DFT results

With EOM-CCSD, we obtain for PbFCl-type barium fluoride bromide an EOM-CCSD average energy of the F-centre absorption band of 3.02 eV, a position of the lowest-energy component of the F-center band from equation-of-motion CCSD of 2.88 eV and an energy splitting ΔE of the F center's optical absorption band in EOM-CCSD of 0.40 eV.

Calculations on Ca2MgO3 in P-3m1 with EOM-CCSD yield an EOM-CCSD average energy of the F-centre absorption band of 4.62 eV, a position of the lowest-energy component of the F-center band from equation-of-motion CCSD of 4.33 eV and an energy splitting ΔE of the F center's optical absorption band in EOM-CCSD of 0.43 eV.

With EOM-CCSD, we obtain for Ca1 Cs2 F4 in I4/mmm an EOM-CCSD average energy of the F-centre absorption band of 3.02 eV, a position of the lowest-energy component of the F-center band from equation-of-motion CCSD of 2.844 eV and an energy splitting ΔE of the F center's optical absorption band in EOM-CCSD of 0.54 eV.

Calculations on zinc-blende beryllium sulphide with EOM-CCSD yield an EOM-CCSD average energy of the F-centre absorption band of 3.33 eV, a position of the lowest-energy component of the F-center band from equation-of-motion CCSD of 3.33 eV and an energy splitting ΔE of the F center's optical absorption band in EOM-CCSD of 0.00 eV.